Calculated properties

formula	case	method	remark	result
substrate-free HfO2 film 6 cation layers thick, cut parallel to the (001) plane of the tetragonal P42/nmc crystal	Miller indices referred to a 3.6 × 3.6 × 5.2 Å cell, 2 H2O adsorbed per 25 Å² surface cell on each side	r2SCAN+rVV10	not checked against measurements; the film left that phase as it relaxed, and what it became depends on the search; sensitive to the arrangement of H; the k-mesh can miss a band edge	ionisation energy (face with the higher vacuum level) 6.33 eV; ionisation energy (face with the lower vacuum level) 5.51 eV; electron affinity (face with the higher vacuum level) 1.65 eV; electron affinity (face with the lower vacuum level) 0.83 eV; theoretical band gap (counting any surface states) 4.68 eV
freestanding (100)-oriented antipolar Pbca Hf0.5Zr0.5O2 thin film with a thickness of 6 cation layers	(hkl) in the 10.0 × 5.2 × 5.1 Å cell setting, Hf/Zr ordered in alternate planes, in-plane εxx = εyy = +1.5%, no adsorbates	r2SCAN+rVV10	the same calculation in HSE06 missed its lab check; the k-mesh can miss a band edge	ionisation energy (from the bulk band edge, mean of both faces) 7.93 eV
substrate-free ZrO2 film with a thickness of 6 cation layers, cut parallel to the (001) plane of the polar Pca21 crystal	polar axis ∥ c, O→N substitution on the (+) face and H⁺ added on the (−) face, 1 each per cell (27 Å²)	r2SCAN+rVV10	the same calculation in HSE06 missed its lab check; sensitive to the arrangement of H; the k-mesh can miss a band edge	ionisation energy (from the bulk band edge, polarization's positive face) 8.12 eV; ionisation energy (from the bulk band edge, polarization's negative face) 6.77 eV
a free-standing (11-20) film of 6 cation layers cut from α (corundum, R-3c) Ga2O3	indexed on a 5.0 × 5.0 × 13.4 Å cell, with 2 HF taken up on each face per 39 Å² cell	one-shot HSE06 on r2SCAN+rVV10 orbitals and geometries	not checked against measurements; sensitive to the arrangement of H; the k-mesh can miss a band edge	ionisation energy (mean of both faces) 8.89 eV; electron affinity (mean of both faces) 4.22 eV; theoretical band gap (counting any surface states) 4.67 eV
unsupported 6-cation-layer slab model of the rutile (P42/mnm) TiO2 (101) surface	(2×1) cell, 2 NH3(ads)/50 Å² on each side	one-shot HSE06 on r2SCAN+rVV10 orbitals and geometries	not checked against measurements; sensitive to the arrangement of H; the k-mesh can miss a band edge	ionisation energy (mean of both faces) 5.44 eV